Crystal, Case, Theory, Remark, Initial-state Zn 1s binding-energy shift (relative to its element's mean in the defect-free film) [eV], Initial-state Zn 1s binding-energy shift (relative to the same atom without the defect) [eV]
amorphous InGaZnO4 of low density (5.53 g/cm³), "Zn atom (bonded to 4 O; 3.77 Å from the defect) at an O vacancy holding one H (charge -1; as H on metal; the missing O was bonded to 3 In and 1 Zn; nearest metals In at 1.7 Å, Zn at 2.0 Å, In at 2.5 Å, In at 2.7 Å and In at 2.8 Å)", DFT (r2SCAN), "not checked against measurements; a learned potential made the glass; it may ionize in a larger cell; metals trap two of the electrons, and in HSE06 such forms are almost never as stable as charge +1; without the cell's charged background, about 0.2 eV higher per unit of positive charge; with the core hole its sign may differ", -0.07, -0.29